We ran r²SCAN+rVV10 on MnRh2Te4 (C2/m) and found that its energy cost of exfoliation per unit area (ΔE_exf) is 26.0 meV/Å².
We ran r²SCAN+rVV10 on Gd2NBr2 (P-3m1) and found that its energy cost of exfoliation per unit area (ΔE_exf) is 16.2 meV/Å².
We ran r²SCAN+D4 on GeNb3Te6 (Pnma) and found that its energy cost of exfoliation per unit area (ΔE_exf) is 18.3 meV/Å² and its exfoliation energy per unit area without the van der Waals term is 5.95 meV/Å².
We ran r²SCAN+U+rVV10 on Mg4NiO4(OH)2 (R-3m) and found that its energy cost of exfoliation per unit area (ΔE_exf) is 40.2 meV/Å² and its exfoliation energy per unit area without the van der Waals term is 21.7 meV/Å².
We ran r²SCAN+rVV10 on GeTe2 (P2_1/c) and found that its energy cost of exfoliation per unit area (ΔE_exf) is 14.5 meV/Å².
We ran r²SCAN+D4 on Nb5Se2 (I4/mmm) and found that its energy cost of exfoliation per unit area (ΔE_exf) is 25.3 meV/Å² and its exfoliation energy per unit area without the van der Waals term is 8.78 meV/Å².
When MnSnI4 (P2/c) is calculated with r²SCAN+U+rVV10, the energy cost of exfoliation per unit area (ΔE_exf) is 12.2 meV/Å².
When AgAlP2Se6 (P312) is calculated with r²SCAN+rVV10, the energy cost of exfoliation per unit area (ΔE_exf) is 16.3 meV/Å².
We ran r²SCAN+rVV10 on Ni2MnTe3 (P2_1/m) and found that its energy cost of exfoliation per unit area (ΔE_exf) is 26.0 meV/Å² and its exfoliation energy per unit area without the van der Waals term is 7.72 meV/Å².
We ran r²SCAN+rVV10 on GaSe2 (C2/m) and found that its energy cost of exfoliation per unit area (ΔE_exf) is 18.4 meV/Å² and its exfoliation energy per unit area without the van der Waals term is 3.43 meV/Å².
When InGe6Te8 (R-3) is calculated with r²SCAN+rVV10, the energy cost of exfoliation per unit area (ΔE_exf) is 21.0 meV/Å² and the exfoliation energy per unit area without the van der Waals term is 7.25 meV/Å².
When MnPdTe4 (C2/m) is calculated with r²SCAN+rVV10, the energy cost of exfoliation per unit area (ΔE_exf) is 29.5 meV/Å².
When Ge4Se3S (P-1) is calculated with r²SCAN+D4, the energy cost of exfoliation per unit area (ΔE_exf) is 26.6 meV/Å² and the exfoliation energy per unit area without the van der Waals term is 13.01 meV/Å².
We ran r²SCAN+D4 on 2H-WSe2 (P6_3/mmc) and found that its energy cost of exfoliation per unit area (ΔE_exf) is 20.7 meV/Å², its IP of the freestanding monolayer is 5.315 eV, its areal magnetization of an isolated monolayer is 0 μB per nm², its calculated minimum vertical gap of the isolated monolayer minus its band gap is 0.00 eV and its calculated ΔE_g (free-standing 1L − bulk) is 0.52 eV.
We ran r²SCAN+rVV10 on MnPt2Se6 (C2/m) and found that its energy cost of exfoliation per unit area (ΔE_exf) is 20.8 meV/Å² and its exfoliation energy per unit area without the van der Waals term is 4.01 meV/Å².
When GdUTe6 (Amm2) is calculated with r²SCAN+rVV10, the energy cost of exfoliation per unit area (ΔE_exf) is 23.6 meV/Å².
When MoAs2O7 (P2_1/c) is calculated with r²SCAN+D4, the energy cost of exfoliation per unit area (ΔE_exf) is 18.38 meV/Å².
When Bi4TeS5 (Cm) is calculated with r²SCAN+rVV10, the energy cost of exfoliation per unit area (ΔE_exf) is 17.1 meV/Å².
We ran r²SCAN+D3 on AlS (P6_3/mmc) (orbitals: Al S) and found that its energy cost of exfoliation per unit area (ΔE_exf) is 16.0 meV/Å², its proportion of aluminum s states at the top of the valence band of a free-standing single layer is 10 %, its relative Al-p weight at the valence band edge of the isolated layer is 25 %, its proportion of sulfur s states at the top of the valence band of a free-standing single layer is 0.00 %, its relative S-p weight at the valence band edge of the isolated layer is 62 % and its Al s-orbital character of the CBM in the freestanding monolayer is 5 %.
When Sb2TeS2 (R3m) is calculated with optB86b-vdW, the energy cost of exfoliation per unit area (ΔE_exf) is 25.5 meV/Å².
We ran r²SCAN+rVV10 on Sr2SBr2 (P-3m1) and found that its energy cost of exfoliation per unit area (ΔE_exf) is 10.8 meV/Å².
We ran r²SCAN+rVV10 on Mn2Ga2S5 (P-3m1) and found that its energy cost of exfoliation per unit area (ΔE_exf) is 16.6 meV/Å² and its exfoliation energy per unit area without the van der Waals term is 2.71 meV/Å².
We ran r²SCAN+rVV10 on K2AuGa (P4/nmm) and found that its energy cost of exfoliation per unit area (ΔE_exf) is 24.2 meV/Å² and its exfoliation energy per unit area without the van der Waals term is 19.86 meV/Å².
We ran r²SCAN+rVV10 on VS3 (P2_1/m) and found that its energy cost of exfoliation per unit area (ΔE_exf) is 22.06 meV/Å².
We ran r²SCAN+rVV10 on Ta2MoS6 (Cm) and found that its energy cost of exfoliation per unit area (ΔE_exf) is 23.5 meV/Å² and its exfoliation energy per unit area without the van der Waals term is 4.8 meV/Å².
When Sn2O3 (R-3) is calculated with r²SCAN+rVV10, the energy cost of exfoliation per unit area (ΔE_exf) is 15.3 meV/Å².
When Gd2SeBr2 (R-3m) is calculated with r²SCAN+D4, the energy cost of exfoliation per unit area (ΔE_exf) is 10.4 meV/Å².
We ran r²SCAN+D4 on HfS3 (P21/m) and found that its energy cost of exfoliation per unit area (ΔE_exf) is 16.3 meV/Å² and its exfoliation energy per unit area without the van der Waals term is 5.15 meV/Å².
We ran r²SCAN+D4 on GeAs2Se4 (R-3m) and found that its energy cost of exfoliation per unit area (ΔE_exf) is 17.0 meV/Å², its IP of the freestanding monolayer is 5.279 eV, its areal magnetization of an isolated monolayer is 0 μB per nm², its calculated minimum vertical gap of the isolated monolayer minus its band gap is 0.06 eV and its calculated ΔE_g (free-standing 1L − bulk) is 0.19 eV.
When NbTe3 (Cmcm) is calculated with r²SCAN+D4, the energy cost of exfoliation per unit area (ΔE_exf) is 24.1 meV/Å² and the exfoliation energy per unit area without the van der Waals term is 9.81 meV/Å².
We ran r²SCAN+D4 on Bi4Se3S3 (Pmc2_1) and found that its energy cost of exfoliation per unit area (ΔE_exf) is 27.2 meV/Å² and its exfoliation energy per unit area without the van der Waals term is 14.74 meV/Å².
We ran r²SCAN+rVV10 on Bi2SnTe4 (R-3m) and found that its energy cost of exfoliation per unit area (ΔE_exf) is 18.9 meV/Å² and its exfoliation energy per unit area without the van der Waals term is 4.35 meV/Å².